When CdZr3S (Cmcm) is calculated with r2SCAN, the D(E) averaged from about 0.2 eV below to about 0.2 eV above E_F is 0.833 states/eV per atom, the VRH shear modulus G is 43.00 GPa, the Young's modulus (Voigt–Reuss–Hill average) is 114.6 GPa, the VRH Poisson's ratio is 0.332, the longitudinal acoustic velocity (polycrystalline average) is 5.086 km s⁻¹ and the polycrystalline shear wave velocity is 2.549 km s⁻¹.